Calculated properties

Q: What does DFT (LDA) give for MoZrTe4 (P-6m2) (+4.5% equibiaxial strain in (0001))?
A: The E_strained − E_unstrained is 37.65 meV per atom and the average in-plane stress (σxx + σyy)/2 (tensile > 0) is 4.944 GPa.

Q: What does PET-MAD-S 1.6 (machine-learned potential) give for AlInGa2Sb4 (P-4m2) (-1.5% biaxial strain in the (100) plane)?
A: The E_strained − E_unstrained is 4.310 meV per atom and the average in-plane stress (σxx + σyy)/2 (tensile > 0) is -1.523 GPa.

Task: estimate the MACE-MPA-0 (machine-learned potential) result for SnPbLi2 (P4/mmm) (under uniaxial strain of +3% in the [110] direction, other dimensions fixed).
Answer: E_strained − E_unstrained 2.529 meV per atom and uniaxial stress σ (positive in tension) 1.183 GPa

Q: What does DFT-PBEsol give for tetragonal BaTiO3 (P4mm) (+1.5% biaxial strain in the (100) plane)?
A: The E_strained − E_unstrained is 3.980 meV per atom and the average in-plane stress (σxx + σyy)/2 (tensile > 0) is 3.215 GPa.

Q: What does PET-MAD-S 1.6 (machine-learned potential) give for Sn2CuAu (P-3m1) (+3% axial strain in the [1-100] direction)?
A: The E_strained − E_unstrained is 2.972 meV per atom and the uniaxial stress σ (positive in tension) is 1.560 GPa.

Q: What does PET-OMAD-S (machine-learned potential) give for GeSSe (Cc) (-2% uniaxial strain along [001])?
A: The E_strained − E_unstrained is 1.256 meV per atom and the uniaxial stress σ (positive in tension) is -0.769 GPa.

Task: estimate the Stillinger-Weber (force field) result for Zn6S5Se (P-4m2) (+4.5% uniaxial strain along [110]).
Answer: E_strained − E_unstrained 7.618 meV per atom and uniaxial stress σ (positive in tension) 2.747 GPa

Q: What does Tersoff (force field) give for Ge9Si (R3m) (+3% (10-10) biaxial strain, out-of-plane dimension fixed)?
A: The E_strained − E_unstrained is 22.97 meV per atom and the average in-plane stress (σxx + σyy)/2 (tensile > 0) is 5.132 GPa.